First-principles data

At the transition-state theory on rev-vdW-DF2//r2SCAN+rVV10 level, the reaction Hf(NO3)4 → HfN4O12* (with its ring open) at a full inhibitor layer of acetylacetone (enol) (bound by Hacac → C5H7O2* + ½ H2; 2.5 per nm²) on pristine Ru(0001) (in-plane cell area 1.57 nm², pressure of the gas 10 Pa) (remark: not checked against measurements; from a constrained structure, not a true saddle; the inhibitors move aside, over an unknown barrier; the rate leaves out the wait in a deeper state, so may be far too fast; the top may be a constrained point on the way into the layer; with estimated vibrations) shows a common logarithm of the rate coefficient for the reverse process (per second) at 250 °C of -19.3 and a log10 of the reaction probability per surface collision at 250 °C of -6.5.
According to transition-state theory on HSE06-D3(BJ)//r2SCAN+rVV10, the reaction [C2H5O]* + Hf(OtBu)4 → OtBu* + [C2H5O]Hf(OtBu)3 (Hf(OtBu)4 = tetrakis(tert-butoxo)hafnium) at a full inhibitor layer of ethanol (bound by EtOH + OH* → C2H5O* + H2O; 5.9 per nm²) on amorphous HfO2 with 6.7 OH per nm² (1.19 nm² cell, gas at 10 Pa) (remark: not checked against measurements; from a constrained structure, not a true saddle; in the adsorbed product the ligand only bridges to the surface; one patch of a glass that a learned potential made; the constraint may raise the top; with estimated vibrations) has a common logarithm of the rate coefficient for the reverse process (per second) at 250 °C of 9.6.
At the transition-state theory on ωB97M-V//r2SCAN+rVV10 level, the reaction N-H* + Hf(OiPr)4 → N-Hf(OiPr)3* + iPrOH (Hf(OiPr)4 = tetraisopropoxohafnium) at a full inhibitor layer of acetic acid (bound by AcOH + NH2* → C2H3O2* + NH3; 4.3 per nm²) on amorphous Si3N4 with 4.3 NH2 and 4.3 NH per nm² (1.16 nm² cell, gas at 10 Pa) (remark: not checked against measurements; its edge-sharing tetrahedra may be unusually reactive; one patch of a glass that a learned potential made; the slab has a lower form; with estimated vibrations) shows a common logarithm of the rate coefficient for the reverse process (per second) at 250 °C of 7.3 and a log10 of the reaction probability per surface collision at 250 °C of -14.2.
According to transition-state theory on r2SCAN+rVV10, the reaction HfCl4 → HfCl3* + Cl* at a full inhibitor layer of acetylacetone (enol) (bound by Hacac → C5H7O2* + ½ H2; 2.7 per nm²), less one molecule per cell, on pristine Cu(111) (in-plane cell area 1.48 nm², pressure of the gas 10 Pa) (remark: not checked against measurements; with estimated vibrations) has a common logarithm of the rate coefficient for the reverse process (per second) at 250 °C of 11.0.
At the transition-state theory on HSE06-D3(BJ)//r2SCAN+rVV10 level, the reaction O-H* + WOCl4 → O-WOCl3* + HCl on amorphous Al$_2$O$_3$ with 7.2 OH/nm² (in-plane cell area 1.11 nm², pressure of the gas 10 Pa) (remark: r2SCAN+rVV10 missed its lab check on sticking probabilities; a higher saddle may lie on the way; one patch of a glass that a learned potential made; other bonds change too; the slab has a lower form) shows a common logarithm of the rate coefficient for the reverse process (per second) at 250 °C of 7.7 and a log10 of the reaction probability per surface collision at 250 °C of 0.0.
According to transition-state theory on optB88-vdW//r2SCAN+rVV10, the reaction Ru(C6H6)(chd) → C12H13Ru* + H* (by C-H scission; Ru(C6H6)(chd) = (benzene)(1,3-cyclohexadiene)ruthenium) on bare Mo(110) (1.12 nm² cell, gas at 10 Pa) (remark: r2SCAN+rVV10 missed its lab check on sticking probabilities) has a common logarithm of the rate coefficient for the reverse process (per second) at 250 °C of -2.0 and a log10 of the reaction probability per surface collision at 250 °C of 0.0.
At the transition-state theory on r2SCAN+rVV10 level, the reaction Ru(chd)(CO)3 → Ru(chd)(CO)2* + CO* (Ru(chd)(CO)3 = tricarbonyl(1,3-cyclohexadiene)ruthenium) at a full inhibitor layer of acetic acid (bound by AcOH → C2H3O2* + ½ H2; 5.6 per nm²), less one molecule per cell, on pristine (100) surface of TiN (in-plane cell area 1.78 nm², pressure of the gas 10 Pa) (remark: not checked against measurements; from a constrained structure, not a true saddle; its electronic state is in doubt; with estimated vibrations) shows a common logarithm of the rate coefficient for the reverse process (per second) at 250 °C of 8.2.
At the transition-state theory on r2SCAN+rVV10 level, the reaction MoCl5 → MoCl4* + Cl* at a full inhibitor layer of pyridine (bound by pyridine → C5H4N* + ½ H2; 4.7 per nm²) on pristine W(110) (in-plane cell area 1.48 nm², pressure of the gas 10 Pa) (remark: not checked against measurements; each molecule is taken to wait as the bound ion; from a constrained structure, not a true saddle; the inhibitors move aside, over an unknown barrier; the top may be a constrained point on the way into the layer; with estimated vibrations) shows a common logarithm of the rate coefficient for the reverse process (per second) at 400 °C of 9.1.
At the transition-state theory on rev-vdW-DF2//r2SCAN+rVV10 level, the reaction O-H* + Al(iBu)3 → O-Al(iBu)2* + isobutane (Al(iBu)3 = triisobutylaluminium) on SiOCH, modeled as methylated amorphous SiO$_2$ with 2.8 Si-CH$_3$ and 1.4 OH per nm² (in-plane cell area 1.45 nm², pressure of the gas 10 Pa) (remark: this method missed its lab check on sticking probabilities; one patch of a glass that a learned potential made; the slab may have a lower form) shows a common logarithm of the rate coefficient for the reverse process (per second) at 250 °C of -3.3 and a log10 of the reaction probability per surface collision at 250 °C of 0.0.
At the transition-state theory on r2SCAN+rVV10 level, the reaction [C2H3O2]* + MoCl5 → Cl* + [C2H3O2]MoCl4* at a full inhibitor layer of acetic acid (bound by AcOH + OH* → C2H3O2* + H2O; 3.9 per nm²) on amorphous Ta2O5 with 4.7 OH per nm² (1.27 nm² cell, gas at 10 Pa) (remark: not checked against measurements; from a constrained structure, not a true saddle; in the adsorbed product the ligand only bridges to the surface; one patch of a glass that a learned potential made; other bonds change too; the slab has a lower form; with estimated vibrations) shows a common logarithm of the rate coefficient for the reverse process (per second) at 400 °C of 8.0.
According to transition-state theory on optB88-vdW//r2SCAN+rVV10, the reaction RuCp2 → C10H9Ru* + H* (by C-H scission; RuCp2 = bis(cyclopentadienyl)ruthenium) on pristine Pt(111) (in-plane cell area 1.07 nm², pressure of the gas 10 Pa) (remark: r2SCAN+rVV10 missed its lab check on sticking probabilities; a higher saddle may lie on the way; its electronic state is in doubt; with estimated vibrations) has a common logarithm of the rate coefficient for the reverse process (per second) at 250 °C of 8.4 and a log10 of the reaction probability per surface collision at 250 °C of 0.0.
At the transition-state theory on optB88-vdW//r2SCAN+rVV10 level, the reaction MoCl5 → MoCl4* + Cl* at a full inhibitor layer of butylphosphonic acid (bound by BuPO3H2 → PC4H10O3* + H*; 3.8 per nm²), less one molecule per cell, on bare C54-TiSi2(001) (1.57 nm² cell, gas at 10 Pa) (remark: not checked against measurements; an unconfirmed saddle; other bonds change too; the slab has a lower form; with estimated vibrations) shows a common logarithm of the rate coefficient for the reverse process (per second) at 400 °C of 5.9 and a log10 of the reaction probability per surface collision at 400 °C of 0.0.
According to transition-state theory on HSE06-D3(BJ)//r2SCAN+rVV10, the reaction HfI4 → HfI3* + I* (with one of the surface's OH pulled off it and onto the Hf in the product's settled form) on Cu native-oxide surrogate, Cu$_2$O(100) with 5.6 bridging OH per square nanometer (in-plane cell area 1.43 nm², pressure of the gas 10 Pa) (remark: r2SCAN+rVV10 missed its lab check on sticking probabilities; a lower path may exist; the saddle covers only part of the step) has a common logarithm of the rate coefficient for the reverse process (per second) at 250 °C of -1.3 and a log10 of the reaction probability per surface collision at 250 °C of 0.0.
According to transition-state theory on HSE06-D3(BJ)//r2SCAN+rVV10, the reaction [C5H7O2]* + HfCl4 → Cl* + [C5H7O2]HfCl3* at a full inhibitor layer of acetylacetone (enol) (bound by Hacac + OH* → C5H7O2* + H2O; 2.8 per nm²) on wurtzite CoO(0001) with 5.7 bridging OH per nm² (a model of cobalt's native oxide) (1.40 nm² cell, gas at 10 Pa) (remark: not checked against measurements; from a constrained structure, not a true saddle; other bonds change too; with estimated vibrations) has a common logarithm of the rate coefficient for the reverse process (per second) at 250 °C of 2.1.
According to transition-state theory on HSE06-D3(BJ)//r2SCAN+rVV10, the reaction O-H* + Ru(EtCp)2 → O-Ru(EtCp)* + EtCpH (Ru(EtCp)2 = bis(ethylcyclopentadienyl)ruthenium) on amorphous InGaZnO$_4$ with 6.9 OH/nm² (in-plane cell area 1.16 nm², pressure of the gas 10 Pa) (remark: r2SCAN+rVV10 missed its lab check on sticking probabilities; one patch of a glass that a learned potential made; the slab has a lower form) has a common logarithm of the rate coefficient for the reverse process (per second) at 250 °C of 7.8 and a log10 of the reaction probability per surface collision at 250 °C of -15.9.
At the transition-state theory on optB88-vdW//r2SCAN+rVV10 level, the reaction C6H6N* + H2O → aniline + OH* at a full inhibitor layer of aniline (bound by aniline → C6H6N* + ½ H2; 2.0 per nm²) on pristine Co(0001) (in-plane cell area 1.47 nm², pressure of the gas 10 Pa) (remark: r2SCAN+rVV10 missed its lab check on layers' densities and losses; an unconfirmed saddle; the reference surface isn't in its lowest form; the saddle covers only part of the step; the top comes before the co-reactant splits; with estimated vibrations) shows a common logarithm of the rate coefficient for the reverse process (per second) at 250 °C of 11.8 and a log10 of the reaction probability per surface collision at 250 °C of -2.8.